First-principles data

PBEsol ΔSCF on r2SCAN+rVV10 geometries gives a surface Ru atom (bonded to 2 H and 9 Ru, and to N of the adsorbate; level with the adsorbate-free surface's top heavy atom; one of 2 alike) beside intact adsorbed NO on H/Ru(0001) (1 ML, fcc hollow) (coverage = 0.99/nm2) (remark: a bond of the surface opens) a BE(Ru 3d5/2) relative to the Fermi edge with single-line experimental calibration of 279.81 eV and a Ru 3d5/2 chemical shift referenced to the substrate's own Ru 3d5/2 line of -0.18 eV.
r2SCAN ΔSCF on r2SCAN+rVV10 geometries gives a surface Ru atom (bonded to 6 Al and 4 Ru, and to O and C of the adsorbate; 0.1 Å above the adsorbate-free surface's top heavy atom; one of 3 alike) beside intact adsorbed tricarbonyl(1,3-cyclohexadiene)ruthenium on clean RuAl(110) surface (coverage = 1.00/nm2) (remark: its lab check passed, but had no case like this; its calibration, in a metal, may not carry over) a BE(Ru 3d5/2) relative to the Fermi edge with single-line experimental calibration of 278.94 eV.